Relaxed structures from a DFT study of the etch step (*O)3Si(OCH3) + HF(g) + H2O(g) → (*O)2SiF(OCH3) + *OH + H2O(g) (HF breaking the Si-O back bond, with H2O as the proton's relay) on α-cristobalite SiO2(101) with 4.9 OCH3 per nm²

They can include metastable forms, forms that only their symmetry keeps from distorting, and reference structures, such as a clean host or a free molecule. Many lattices were held, and may come from another functional. Learned potentials proposed many of the starting structures, and made any amorphous part.

A slab (8 C, 1 F, 33 H, 64 O and 32 Si atoms), relaxed in r2SCAN+rVV10 with the first 40 atoms held:
138
Lattice="12.8567 0 0 -2.0524 12.6918 0 0 0 25" pbc="T T F"
H 7.08 2.814 6
H 3.353 5.987 6
H -0.375 9.16 6
H 8.755 12.333 6
H 1.73 0.184 6.474
H 10.859 3.357 6.474
H 7.132 6.53 6.474
H 3.405 9.703 6.474
O 5.86 1.102 7.332
O 2.133 4.275 7.332
O 11.262 7.448 7.332
O 7.535 10.621 7.332
Si 6.589 2.542 7.355
Si 2.862 5.715 7.355
Si -0.866 8.888 7.355
Si 8.264 12.061 7.355
Si 2.254 0.295 7.843
O 9.267 0.518 7.774
Si 11.383 3.467 7.843
O 5.539 3.691 7.774
Si 7.656 6.64 7.843
O 1.812 6.864 7.774
Si 3.929 9.813 7.843
O 10.941 10.037 7.774
O 0 2.816 7.898
O 9.129 5.989 7.898
O 5.402 9.162 7.898
O 1.675 12.335 7.898
Si 5.232 0.017 8.345
O 2.383 1.84 8.29
Si 1.505 3.19 8.345
O 11.512 5.013 8.29
Si 10.634 6.363 8.345
O 7.785 8.186 8.29
Si 6.907 9.536 8.345
O 4.058 11.358 8.29
O 7.806 2.577 8.414
O 4.078 5.75 8.414
O 0.351 8.923 8.414
O 9.481 12.096 8.414
Si 9.103 1.718 8.847
Si 5.378 4.894 8.843
Si 10.776 11.237 8.841
O 10.408 2.668 8.87
O 6.68 5.848 8.864
Si 1.65 8.067 8.851
O 2.953 9.024 8.863
O -0.772 12.19 8.866
O 1.527 3.841 9.824
O 10.658 7.035 9.814
O 7.001 10.142 9.829
O 5.283 0.594 9.859
O 8.875 1.109 10.338
O 5.188 4.292 10.327
O 1.465 7.497 10.349
O 10.536 10.652 10.32
H 5.473 11.956 10.768
O 0.129 2.236 11.324
Si 0.929 3.639 11.309
O 9.187 5.475 11.274
Si 10.033 6.854 11.29
Si 6.332 10.008 11.295
Si 4.699 0.487 11.364
O 5.5 8.628 11.399
O 5.313 11.267 11.426
O 3.634 1.687 11.598
O 1.929 11.758 11.572
O -0.084 4.838 11.677
O 9.053 8.078 11.662
Si 9.496 1.409 11.814
Si 5.76 4.535 11.82
O -0.236 10.215 11.842
Si -1.707 10.873 11.798
O 10.935 0.699 11.948
Si 2.026 7.7 11.856
O 9.676 2.997 12.048
O 7.218 3.854 11.984
O 3.49 7.037 11.999
O 5.913 6.108 12.149
O -1.553 12.443 12.148
Si 12.465 1.084 12.321
Si 8.748 4.302 12.285
O 2.154 9.26 12.257
O 5.898 0.73 12.416
O 2.131 3.666 12.391
O 11.232 6.835 12.374
Si 5.015 7.438 12.376
O 7.505 10.061 12.406
Si 1.228 10.575 12.423
Si 3.46 2.814 12.748
O 4.724 3.826 12.838
Si -0.31 6 12.788
Si 8.829 9.221 12.797
O 10.144 10.175 12.849
O 8.512 0.804 12.934
O 0.996 6.954 12.853
Si 7.042 0.499 13.508
O -0.253 1.645 13.836
O 8.953 4.879 13.782
O 5.171 7.942 13.901
O 0.995 10.981 13.97
F 5 11.732 14.123
O 3.306 2.055 14.17
O -0.6 5.411 14.267
O 8.581 8.608 14.269
O 6.699 1.495 14.747
H 9.831 3.242 14.728
H 0.576 3.756 14.712
H 6.556 6.622 14.723
H 9.837 7.001 14.685
H 2.338 12.399 14.674
H 0.775 0.145 14.852
C 9.184 4.099 14.948
H 2.856 10.698 14.872
C 2.001 11.38 14.893
C -0.106 0.785 14.964
C 5.63 7.143 14.984
H 10.52 8.607 15.044
H 11.863 0.157 15.099
C 0.39 4.774 15.069
H 1.328 5.342 15.06
C 9.607 8.003 15.056
H 4.868 6.411 15.278
C 3.655 2.607 15.43
H 4.607 3.143 15.373
H 8.234 3.744 15.358
H 9.688 4.735 15.679
H 0.018 1.418 15.846
H 2.871 3.286 15.785
H 5.828 7.811 15.824
H 1.556 11.367 15.89
C 7.209 1.263 16.055
H 8.305 1.27 16.065
H 3.756 1.783 16.141
H 0.011 4.735 16.093
H 9.238 7.935 16.082
H 6.86 0.302 16.447
H 6.848 2.064 16.703

A slab (8 C, 1 F, 33 H, 64 O and 32 Si atoms), relaxed in r2SCAN+rVV10 with the first 40 atoms held:
138
Lattice="12.8567 0 0 -2.0524 12.6918 0 0 0 25" pbc="T T F"
H 7.08 2.814 6
H 3.353 5.987 6
H -0.375 9.16 6
H 8.755 12.333 6
H 1.73 0.184 6.474
H 10.859 3.357 6.474
H 7.132 6.53 6.474
H 3.405 9.703 6.474
O 5.86 1.102 7.332
O 2.133 4.275 7.332
O 11.262 7.448 7.332
O 7.535 10.621 7.332
Si 6.589 2.542 7.355
Si 2.862 5.715 7.355
Si -0.866 8.888 7.355
Si 8.264 12.061 7.355
Si 2.254 0.295 7.843
O 9.267 0.518 7.774
Si 11.383 3.467 7.843
O 5.539 3.691 7.774
Si 7.656 6.64 7.843
O 1.812 6.864 7.774
Si 3.929 9.813 7.843
O 10.941 10.037 7.774
O 0 2.816 7.898
O 9.129 5.989 7.898
O 5.402 9.162 7.898
O 1.675 12.335 7.898
Si 5.232 0.017 8.345
O 2.383 1.84 8.29
Si 1.505 3.19 8.345
O 11.512 5.013 8.29
Si 10.634 6.363 8.345
O 7.785 8.186 8.29
Si 6.907 9.536 8.345
O 4.058 11.358 8.29
O 7.806 2.577 8.414
O 4.078 5.75 8.414
O 0.351 8.923 8.414
O 9.481 12.096 8.414
Si 9.1 1.718 8.845
Si 5.378 4.894 8.841
Si 1.651 8.065 8.848
Si 10.781 11.238 8.846
O 10.408 2.665 8.871
O 6.68 5.848 8.864
O 2.952 9.024 8.862
O -0.773 12.195 8.865
O 1.519 3.837 9.826
O 10.656 7.036 9.815
O 6.998 10.147 9.826
O 5.28 0.613 9.852
O 8.846 1.109 10.331
O 5.187 4.288 10.322
O 1.463 7.472 10.335
O 10.59 10.656 10.336
H 5.45 11.96 10.774
Si 0.93 3.654 11.316
O 9.204 5.465 11.28
Si 10.034 6.854 11.292
Si 6.315 10.01 11.287
Si 4.68 0.504 11.352
O 0.14 2.244 11.362
O 5.488 8.628 11.382
O 5.289 11.26 11.42
O 1.882 11.781 11.51
O 3.622 1.709 11.598
O -0.081 4.856 11.677
O 9.047 8.074 11.664
Si 9.462 1.393 11.809
Si 5.765 4.542 11.81
Si 2.035 7.701 11.834
Si -1.705 10.891 11.835
O 10.907 0.686 11.912
O 7.22 3.858 11.977
O 3.491 7.023 11.991
O -0.233 10.257 11.996
O 9.659 2.977 12.067
O 5.924 6.115 12.125
O 2.181 9.27 12.17
O -1.584 12.464 12.192
Si 12.417 1.1 12.328
Si 8.748 4.297 12.29
O 5.872 0.733 12.412
O 2.135 3.695 12.393
O 11.233 6.848 12.376
Si 5.015 7.437 12.361
O 7.487 10.059 12.399
Si 1.295 10.59 12.434
Si 3.463 2.839 12.748
O 4.729 3.845 12.835
Si -0.303 6.02 12.787
O 0.997 6.985 12.846
Si 8.809 9.22 12.794
O 8.487 0.766 12.924
O 10.119 10.182 12.856
Si 7.007 0.501 13.513
O 12.458 1.674 13.847
O 8.952 4.878 13.785
O 5.184 7.938 13.884
O 1.392 10.957 14.004
F 4.921 11.748 14.149
O 3.306 2.099 14.178
O -0.581 5.433 14.269
O 8.556 8.61 14.267
H 0.21 12.609 14.476
O 6.715 1.543 14.727
H 9.747 3.197 14.727
H 6.492 6.57 14.749
H 9.834 7.015 14.667
H -0.568 11.012 14.701
H 10.857 0.702 14.77
H 0.585 3.783 14.755
C 0.373 11.571 14.782
C 11.919 0.925 14.932
C 9.19 4.113 14.957
H 1.367 5.37 15.014
C 5.566 7.11 14.975
C 0.422 4.817 15.072
C 9.571 8 15.06
H 10.472 8.623 15.093
H 10.404 12.671 15.064
H 4.774 6.392 15.218
H 4.734 3.062 15.339
C 3.723 2.653 15.419
H 8.241 3.849 15.432
H 9.789 4.721 15.638
H 3.033 3.44 15.744
H 12.024 1.525 15.838
H 5.736 7.759 15.835
H 0.698 11.554 15.824
C 7.198 1.307 16.043
H 8.295 1.286 16.07
H 0.071 4.829 16.107
H 9.177 7.892 16.073
H 3.724 1.85 16.159
H 6.817 0.36 16.438
H 6.851 2.125 16.679

A slab (8 C, 1 F, 33 H, 64 O and 32 Si atoms), relaxed in r2SCAN+rVV10 with the first 40 atoms held:
138
Lattice="12.8567 0 0 -2.0524 12.6918 0 0 0 25" pbc="T T F"
H 7.08 2.814 6
H 3.353 5.987 6
H -0.375 9.16 6
H 8.755 12.333 6
H 1.73 0.184 6.474
H 10.859 3.357 6.474
H 7.132 6.53 6.474
H 3.405 9.703 6.474
O 5.86 1.102 7.332
O 2.133 4.275 7.332
O 11.262 7.448 7.332
O 7.535 10.621 7.332
Si 6.589 2.542 7.355
Si 2.862 5.715 7.355
Si -0.866 8.888 7.355
Si 8.264 12.061 7.355
Si 2.254 0.295 7.843
O 9.267 0.518 7.774
Si 11.383 3.467 7.843
O 5.539 3.691 7.774
Si 7.656 6.64 7.843
O 1.812 6.864 7.774
Si 3.929 9.813 7.843
O 10.941 10.037 7.774
O 0 2.816 7.898
O 9.129 5.989 7.898
O 5.402 9.162 7.898
O 1.675 12.335 7.898
Si 5.232 0.017 8.345
O 2.383 1.84 8.29
Si 1.505 3.19 8.345
O 11.512 5.013 8.29
Si 10.634 6.363 8.345
O 7.785 8.186 8.29
Si 6.907 9.536 8.345
O 4.058 11.358 8.29
O 7.806 2.577 8.414
O 4.078 5.75 8.414
O 0.351 8.923 8.414
O 9.481 12.096 8.414
Si 9.103 1.718 8.845
Si 1.646 8.065 8.839
Si 10.781 11.24 8.839
O 10.408 2.673 8.867
Si 5.378 4.891 8.857
O 6.681 5.846 8.866
O 2.954 9.018 8.874
O -0.772 12.195 8.867
O 5.261 0.648 9.84
O 1.524 3.848 9.818
O 10.664 7.005 9.828
O 6.955 10.123 9.848
O 8.898 1.114 10.325
O 1.397 7.465 10.313
O 10.602 10.635 10.321
O 5.197 4.309 10.357
Si 4.735 0.423 11.346
O 0.193 2.164 11.295
Si 0.957 3.587 11.303
O 9.306 5.337 11.299
Si 10.085 6.756 11.314
Si 6.358 9.796 11.314
O 5.768 8.287 11.365
O 2.042 11.633 11.425
O 5.143 10.831 11.613
O 3.588 1.499 11.721
O -0.071 4.754 11.723
O 9.079 7.951 11.716
Si 9.529 1.279 11.8
O 3.521 6.919 11.753
Si 2.062 7.601 11.775
H 4.301 10.412 11.832
Si -1.634 10.829 11.798
O 10.997 0.612 11.874
O 7.268 3.773 11.944
Si 5.779 4.394 11.87
O -0.156 10.174 11.891
O 9.674 2.845 12.192
O 2.249 9.162 12.182
O -1.489 12.39 12.188
Si 12.503 1.026 12.297
O 2.188 3.629 12.343
Si 8.789 4.194 12.319
Si 1.36 10.507 12.35
O 5.936 0.628 12.403
O 5.864 5.916 12.403
O 11.302 6.793 12.38
Si 4.985 7.267 12.351
O 7.56 9.973 12.389
O 8.578 0.497 12.842
Si 3.425 2.703 12.802
O 4.797 3.558 12.842
Si -0.252 5.945 12.807
O 1.077 6.88 12.831
Si 8.893 9.15 12.795
O 10.217 10.092 12.822
Si 7.104 0.407 13.473
O 12.582 1.621 13.803
O 8.954 4.824 13.799
O 4.7 7.89 13.813
O 1.436 11.024 13.884
F 4.891 11.705 14.214
O 3.01 2.184 14.273
O -0.521 5.41 14.309
O 8.669 8.609 14.301
O 6.943 1.54 14.627
H 0.647 3.726 14.687
H 9.923 6.99 14.678
H 6.117 9.143 14.674
H 0.887 0.229 14.826
H 4.152 0.529 14.816
H 9.716 3.147 14.776
C 5.635 8.179 14.85
H 6.406 7.406 14.914
H 2.208 9.407 14.942
C -0.018 0.831 14.958
C 9.249 4.114 14.992
H 0.432 9.576 15.006
C 1.382 10.123 14.989
C 0.48 4.734 15.073
H 1.426 5.286 15.057
C 9.694 7.984 15.069
H 10.608 8.588 15.068
H 11.992 0.17 15.177
C 3.807 1.486 15.22
H 4.669 2.087 15.515
H 8.33 3.953 15.562
H 9.948 4.714 15.579
H 0.13 1.513 15.799
H 5.08 8.219 15.789
H 1.467 10.714 15.902
H 8.464 1.208 16.018
C 7.374 1.315 15.963
H 3.179 1.292 16.093
H 0.121 4.675 16.103
H 9.33 7.894 16.095
H 6.911 0.415 16.38
H 7.077 2.178 16.562

A slab (8 C, 1 F, 33 H, 64 O and 32 Si atoms), relaxed in r2SCAN+rVV10 with the first 40 atoms held:
138
Lattice="12.8567 0 0 -2.0524 12.6918 0 0 0 25" pbc="T T F"
H 7.08 2.814 6
H 3.353 5.987 6
H -0.375 9.16 6
H 8.755 12.333 6
H 1.73 0.184 6.474
H 10.859 3.357 6.474
H 7.132 6.53 6.474
H 3.405 9.703 6.474
O 5.86 1.102 7.332
O 2.133 4.275 7.332
O 11.262 7.448 7.332
O 7.535 10.621 7.332
Si 6.589 2.542 7.355
Si 2.862 5.715 7.355
Si -0.866 8.888 7.355
Si 8.264 12.061 7.355
Si 2.254 0.295 7.843
O 9.267 0.518 7.774
Si 11.383 3.467 7.843
O 5.539 3.691 7.774
Si 7.656 6.64 7.843
O 1.812 6.864 7.774
Si 3.929 9.813 7.843
O 10.941 10.037 7.774
O 0 2.816 7.898
O 9.129 5.989 7.898
O 5.402 9.162 7.898
O 1.675 12.335 7.898
Si 5.232 0.017 8.345
O 2.383 1.84 8.29
Si 1.505 3.19 8.345
O 11.512 5.013 8.29
Si 10.634 6.363 8.345
O 7.785 8.186 8.29
Si 6.907 9.536 8.345
O 4.058 11.358 8.29
O 7.806 2.577 8.414
O 4.078 5.75 8.414
O 0.351 8.923 8.414
O 9.481 12.096 8.414
Si 9.102 1.718 8.845
Si 1.649 8.066 8.845
Si 10.78 11.238 8.843
O 10.408 2.668 8.87
Si 5.377 4.89 8.852
O 6.678 5.848 8.865
O 2.953 9.023 8.866
O -0.772 12.193 8.866
O 5.28 0.633 9.847
O 1.517 3.861 9.809
O 10.662 7.032 9.817
O 6.979 10.127 9.837
O 8.88 1.101 10.33
O 5.192 4.28 10.336
O 1.44 7.487 10.333
O 10.586 10.652 10.332
H 5.437 11.909 10.915
O 0.181 2.21 11.313
Si 0.936 3.639 11.295
O 9.229 5.434 11.269
Si 10.055 6.825 11.299
Si 6.365 9.966 11.324
Si 4.724 0.502 11.36
O 5.606 8.558 11.51
O 5.28 11.16 11.504
O 2.011 11.734 11.509
O 3.613 1.633 11.674
O -0.101 4.809 11.683
O 9.07 8.04 11.694
Si 9.528 1.373 11.796
Si 5.773 4.47 11.839
Si 2.049 7.658 11.821
Si -1.65 10.864 11.809
O 10.977 0.677 11.889
O 3.515 6.997 11.894
O -0.168 10.229 11.89
O 7.248 3.816 11.96
O 9.693 2.954 12.078
O 5.908 6.031 12.214
O 2.193 9.214 12.244
O -1.517 12.43 12.186
Si 12.49 1.072 12.312
O 2.162 3.714 12.338
Si 8.771 4.27 12.288
O 5.943 0.767 12.387
O 11.261 6.827 12.377
Si 5.012 7.356 12.417
O 7.584 10.091 12.382
Si 1.335 10.574 12.391
Si 3.422 2.811 12.782
Si -0.287 5.979 12.793
O 1.033 6.919 12.837
Si 8.875 9.213 12.801
O 8.56 0.696 12.89
O 4.764 3.715 12.853
O 10.219 10.129 12.855
Si 7.076 0.633 13.508
O 12.568 1.65 13.823
O 8.982 4.872 13.769
O 1.338 11.093 13.93
O 5.025 7.716 13.988
H 4.118 9.603 14.03
O 3.002 2.244 14.233
O -0.558 5.412 14.281
O 8.577 8.652 14.283
F 4.875 11.966 14.305
H 5.86 9.569 14.408
C 4.914 9.034 14.519
O 6.888 1.818 14.599
H 9.856 7.036 14.608
H 0.659 3.765 14.673
H 0.981 0.358 14.843
H 4.203 0.656 14.846
H 9.637 3.151 14.75
H -0.288 10.14 14.821
C 0.016 0.86 14.967
C 9.275 4.163 14.963
H 1.287 9.332 15.048
C 0.785 10.304 14.979
H 12.093 0.111 15.148
C 0.445 4.762 15.065
H 1.37 5.349 15.082
C 9.532 7.962 15.087
C 3.789 1.599 15.22
H 10.406 8.596 15.277
H 4.601 2.251 15.549
H 10.06 4.707 15.494
H 8.376 4.105 15.581
H 4.684 8.945 15.583
H 0.072 1.532 15.826
H 0.928 10.845 15.916
C 7.178 1.622 15.978
H 9.05 7.725 16.037
H 3.134 1.379 16.068
H 8.249 1.454 16.142
H 0.06 4.677 16.084
H 6.622 0.769 16.381
H 6.879 2.526 16.513

A slab (8 C, 1 F, 33 H, 64 O and 32 Si atoms), relaxed in r2SCAN+rVV10 with the first 40 atoms held:
138
Lattice="12.8567 0 0 -2.0524 12.6918 0 0 0 25" pbc="T T F"
H 7.08 2.814 6
H 3.353 5.987 6
H -0.375 9.16 6
H 8.755 12.333 6
H 1.73 0.184 6.474
H 10.859 3.357 6.474
H 7.132 6.53 6.474
H 3.405 9.703 6.474
O 5.86 1.102 7.332
O 2.133 4.275 7.332
O 11.262 7.448 7.332
O 7.535 10.621 7.332
Si 6.589 2.542 7.355
Si 2.862 5.715 7.355
Si -0.866 8.888 7.355
Si 8.264 12.061 7.355
Si 2.254 0.295 7.843
O 9.267 0.518 7.774
Si 11.383 3.467 7.843
O 5.539 3.691 7.774
Si 7.656 6.64 7.843
O 1.812 6.864 7.774
Si 3.929 9.813 7.843
O 10.941 10.037 7.774
O 0 2.816 7.898
O 9.129 5.989 7.898
O 5.402 9.162 7.898
O 1.675 12.335 7.898
Si 5.232 0.017 8.345
O 2.383 1.84 8.29
Si 1.505 3.19 8.345
O 11.512 5.013 8.29
Si 10.634 6.363 8.345
O 7.785 8.186 8.29
Si 6.907 9.536 8.345
O 4.058 11.358 8.29
O 7.806 2.577 8.414
O 4.078 5.75 8.414
O 0.351 8.923 8.414
O 9.481 12.096 8.414
Si 9.102 1.719 8.845
Si 1.645 8.065 8.841
Si 10.783 11.239 8.844
O 10.408 2.669 8.871
Si 5.377 4.892 8.856
O 6.68 5.848 8.865
O 2.953 9.018 8.866
O -0.772 12.197 8.865
O 5.29 0.638 9.844
O 1.516 3.863 9.809
O 10.66 7.024 9.82
O 6.991 10.106 9.846
O 8.876 1.097 10.326
O 1.392 7.471 10.314
O 10.611 10.652 10.334
O 5.193 4.314 10.353
H 5.413 11.847 10.831
Si 4.707 0.48 11.347
O 0.161 2.221 11.302
Si 0.931 3.641 11.294
O 9.235 5.428 11.292
Si 10.057 6.823 11.302
Si 6.366 9.939 11.329
O 1.942 11.732 11.428
O 5.619 8.526 11.521
O 5.278 11.138 11.473
O 3.623 1.633 11.673
O -0.099 4.817 11.686
O 9.075 8.046 11.683
Si 9.51 1.35 11.801
O 3.486 6.96 11.798
Si 2.028 7.648 11.787
Si -1.64 10.878 11.818
O 10.969 0.673 11.892
Si 5.759 4.492 11.865
O 7.234 3.84 11.984
O -0.169 10.23 11.95
O 9.66 2.931 12.101
O 2.21 9.206 12.171
O -1.513 12.449 12.177
Si 12.481 1.081 12.306
O 2.156 3.702 12.338
Si 8.764 4.265 12.306
O 5.88 6.047 12.288
O 5.915 0.674 12.401
O 11.262 6.834 12.381
Si 4.933 7.357 12.401
O 7.564 10.059 12.415
Si 1.361 10.562 12.37
Si 3.418 2.802 12.787
Si -0.287 5.986 12.796
O 1.032 6.93 12.836
Si 8.888 9.211 12.801
O 10.204 10.159 12.847
O 8.547 0.639 12.877
O 4.755 3.713 12.866
Si 7.069 0.455 13.486
O 12.559 1.67 13.813
O 8.982 4.856 13.794
O 4.657 7.796 13.93
O 1.488 11.07 13.905
O 2.993 2.236 14.236
F 4.917 11.724 14.179
O -0.56 5.42 14.285
O 8.66 8.625 14.288
H 6.036 9.209 14.598
O 6.849 1.547 14.666
H 9.823 3.199 14.738
H 0.679 3.788 14.673
H 9.898 6.995 14.669
H 0.901 0.3 14.823
H 2.635 9.61 14.848
H 4.145 0.617 14.854
C 5.614 8.243 14.885
C -0.008 0.891 14.969
C 9.252 4.105 14.969
H 6.429 7.522 14.991
C 1.713 10.18 14.997
C 0.446 4.778 15.07
H 1.363 5.378 15.098
C 9.678 7.99 15.06
H 10.597 8.587 15.062
H 0.875 9.484 15.117
H 12.014 0.221 15.208
C 3.772 1.578 15.223
H 4.616 2.202 15.526
H 8.315 3.832 15.46
H 9.851 4.731 15.634
H 0.146 1.581 15.801
H 5.096 8.35 15.841
H 1.803 10.785 15.902
C 7.239 1.305 16.009
H 8.328 1.224 16.1
H 3.123 1.397 16.083
H 0.054 4.679 16.085
H 9.308 7.903 16.084
H 6.783 0.387 16.394
H 6.9 2.149 16.613

A slab (8 C, 1 F, 33 H, 64 O and 32 Si atoms), relaxed in r2SCAN+rVV10 with the first 40 atoms held:
138
Lattice="12.8567 0 0 -2.0524 12.6918 0 0 0 25" pbc="T T F"
H 7.08 2.814 6
H 3.353 5.987 6
H -0.375 9.16 6
H 8.755 12.333 6
H 1.73 0.184 6.474
H 10.859 3.357 6.474
H 7.132 6.53 6.474
H 3.405 9.703 6.474
O 5.86 1.102 7.332
O 2.133 4.275 7.332
O 11.262 7.448 7.332
O 7.535 10.621 7.332
Si 6.589 2.542 7.355
Si 2.862 5.715 7.355
Si -0.866 8.888 7.355
Si 8.264 12.061 7.355
Si 2.254 0.295 7.843
O 9.267 0.518 7.774
Si 11.383 3.467 7.843
O 5.539 3.691 7.774
Si 7.656 6.64 7.843
O 1.812 6.864 7.774
Si 3.929 9.813 7.843
O 10.941 10.037 7.774
O 0 2.816 7.898
O 9.129 5.989 7.898
O 5.402 9.162 7.898
O 1.675 12.335 7.898
Si 5.232 0.017 8.345
O 2.383 1.84 8.29
Si 1.505 3.19 8.345
O 11.512 5.013 8.29
Si 10.634 6.363 8.345
O 7.785 8.186 8.29
Si 6.907 9.536 8.345
O 4.058 11.358 8.29
O 7.806 2.577 8.414
O 4.078 5.75 8.414
O 0.351 8.923 8.414
O 9.481 12.096 8.414
Si 9.103 1.718 8.846
Si 1.646 8.065 8.839
Si 10.782 11.24 8.839
O 10.408 2.673 8.867
Si 5.378 4.891 8.857
O 6.681 5.846 8.866
O 2.954 9.018 8.873
O -0.772 12.195 8.867
O 5.26 0.649 9.839
O 1.522 3.848 9.818
O 10.663 7.005 9.828
O 6.954 10.124 9.847
O 8.899 1.115 10.326
O 1.397 7.464 10.312
O 10.604 10.633 10.32
O 5.197 4.309 10.357
Si 4.73 0.424 11.344
O 0.189 2.167 11.297
Si 0.955 3.589 11.303
O 9.307 5.337 11.299
Si 10.085 6.758 11.314
Si 6.354 9.794 11.311
O 5.766 8.284 11.357
O 2.03 11.637 11.418
O 5.137 10.827 11.61
O 3.586 1.503 11.718
O -0.072 4.757 11.724
O 9.078 7.952 11.716
Si 9.526 1.279 11.803
O 3.521 6.921 11.754
Si 2.062 7.603 11.774
H 4.297 10.405 11.829
Si -1.636 10.829 11.799
O 10.994 0.614 11.881
O 7.268 3.774 11.945
Si 5.778 4.394 11.869
O -0.159 10.172 11.899
O 9.672 2.845 12.198
O 2.251 9.165 12.177
O -1.49 12.391 12.183
Si 12.502 1.027 12.299
O 2.188 3.633 12.341
Si 8.788 4.196 12.32
Si 4.986 7.268 12.348
Si 1.359 10.508 12.349
O 5.929 0.623 12.403
O 5.864 5.916 12.403
O 11.302 6.796 12.38
O 7.554 9.971 12.39
O 8.572 0.497 12.842
Si 3.424 2.705 12.8
O 4.796 3.559 12.842
Si -0.252 5.948 12.809
O 1.077 6.884 12.831
Si 8.889 9.151 12.795
O 10.211 10.096 12.821
Si 7.097 0.403 13.472
O 12.588 1.617 13.806
O 8.953 4.829 13.799
O 4.707 7.893 13.811
O 1.445 11.026 13.882
F 4.888 11.7 14.213
O 3.006 2.187 14.271
O -0.521 5.414 14.31
O 8.667 8.608 14.3
O 6.932 1.536 14.627
H 0.648 3.727 14.673
H 9.925 6.991 14.673
H 6.13 9.1 14.723
H 0.886 0.205 14.807
H 4.152 0.535 14.818
H 9.716 3.16 14.788
H 6.401 7.353 14.904
C 5.637 8.135 14.863
H 2.287 9.438 14.931
C -0.002 0.827 14.958
C 9.23 4.119 14.996
H 0.508 9.545 15.02
C 1.437 10.126 14.989
C 0.476 4.729 15.072
H 1.421 5.284 15.07
C 9.693 7.984 15.068
H 10.605 8.591 15.07
H 11.999 0.185 15.198
C 3.8 1.49 15.221
H 4.658 2.094 15.523
H 8.302 3.944 15.545
H 9.908 4.728 15.6
H 0.18 1.508 15.792
H 5.077 8.147 15.801
H 1.513 10.721 15.901
H 8.455 1.217 16.018
C 7.364 1.313 15.962
H 3.168 1.292 16.091
H 0.109 4.654 16.098
H 9.327 7.889 16.093
H 6.909 0.409 16.38
H 7.059 2.173 16.562

A slab (8 C, 1 F, 33 H, 64 O and 32 Si atoms), relaxed in r2SCAN+rVV10 with the first 40 atoms held:
138
Lattice="12.8567 0 0 -2.0524 12.6918 0 0 0 25" pbc="T T F"
H 7.08 2.814 6
H 3.353 5.987 6
H -0.375 9.16 6
H 8.755 12.333 6
H 1.73 0.184 6.474
H 10.859 3.357 6.474
H 7.132 6.53 6.474
H 3.405 9.703 6.474
O 5.86 1.102 7.332
O 2.133 4.275 7.332
O 11.262 7.448 7.332
O 7.535 10.621 7.332
Si 6.589 2.542 7.355
Si 2.862 5.715 7.355
Si -0.866 8.888 7.355
Si 8.264 12.061 7.355
Si 2.254 0.294 7.843
O 9.266 0.518 7.774
Si 11.383 3.467 7.843
O 5.539 3.691 7.774
Si 7.656 6.64 7.843
O 1.812 6.864 7.774
Si 3.929 9.813 7.843
O 10.942 10.037 7.774
O 0 2.816 7.898
O 9.129 5.989 7.898
O 5.402 9.162 7.898
O 1.675 12.335 7.898
Si 5.232 0.017 8.345
O 2.383 1.84 8.29
Si 1.505 3.19 8.345
O 11.512 5.013 8.29
Si 10.634 6.363 8.345
O 7.785 8.186 8.29
Si 6.907 9.536 8.345
O 4.058 11.358 8.29
O 7.806 2.577 8.414
O 4.078 5.75 8.414
O 0.351 8.923 8.414
O 9.48 12.096 8.414
Si 9.103 1.718 8.844
Si 1.65 8.066 8.844
Si 10.779 11.239 8.841
O 10.408 2.673 8.868
Si 5.378 4.891 8.854
O 6.683 5.843 8.867
O 2.954 9.021 8.869
O -0.772 12.193 8.87
O 5.253 0.639 9.843
O 1.522 3.842 9.82
O 10.667 7.002 9.83
O 6.942 10.18 9.825
O 8.896 1.114 10.325
O 5.193 4.298 10.349
O 1.446 7.479 10.333
O 10.581 10.633 10.322
O 5.797 8.254 11.194
O 0.23 2.121 11.298
Si 0.965 3.56 11.305
O 9.329 5.304 11.285
Si 10.098 6.729 11.315
Si 6.362 9.778 11.275
Si 4.737 0.404 11.35
O 2.044 11.618 11.449
O 5.13 10.779 11.613
O 3.595 1.485 11.733
O -0.085 4.703 11.736
O 9.074 7.897 11.739
Si 9.539 1.269 11.795
O 3.56 6.965 11.847
Si 2.08 7.606 11.813
Si -1.657 10.794 11.802
O 11.004 0.598 11.857
O 7.278 3.748 11.922
Si 5.79 4.377 11.854
O -0.174 10.147 11.871
O 9.691 2.831 12.198
O -1.505 12.347 12.223
Si 12.508 0.998 12.301
O 2.201 3.623 12.339
Si 8.796 4.174 12.308
Si 5.087 7.295 12.284
O 2.202 9.151 12.286
O 5.949 0.631 12.393
O 5.893 5.903 12.374
O 11.32 6.766 12.376
O 7.558 9.928 12.358
Si 1.326 10.509 12.365
H 4.582 10.484 12.351
O 8.591 0.499 12.847
Si 3.438 2.698 12.802
O 4.81 3.555 12.84
Si -0.243 5.907 12.808
O 1.101 6.817 12.827
Si 8.87 9.105 12.803
O 10.204 10.039 12.827
Si 7.113 0.42 13.466
O 5.135 8.089 13.693
O 12.569 1.6 13.806
O 8.934 4.809 13.789
O 1.32 11.09 13.883
F 4.887 11.699 14.176
O 3.024 2.196 14.281
O -0.519 5.385 14.314
O 8.603 8.577 14.308
O 6.947 1.534 14.634
H 9.867 6.952 14.637
H 0.643 3.69 14.667
H 4.159 0.543 14.846
H 9.727 3.149 14.769
H -0.341 10.222 14.797
H 0.954 0.31 14.861
H 6.311 6.859 14.888
C -0.015 0.81 14.957
C 9.24 4.106 14.984
C 5.467 7.55 14.966
C 0.736 10.36 14.956
H 12.06 0.058 15.116
C 0.47 4.689 15.075
H 1.416 5.241 15.084
C 9.599 7.914 15.082
H 1.207 9.378 15.069
C 3.829 1.514 15.232
H 10.501 8.53 15.172
H 4.605 7.03 15.399
H 4.702 2.113 15.499
H 8.323 3.927 15.551
H 9.926 4.719 15.572
H 5.752 8.382 15.612
H 0.016 1.48 15.819
H 0.886 10.935 15.873
H 8.456 1.224 16.042
C 7.364 1.294 15.972
H 3.214 1.348 16.121
H 0.098 4.605 16.098
H 9.184 7.746 16.078
H 6.925 0.369 16.362
H 7.027 2.132 16.585
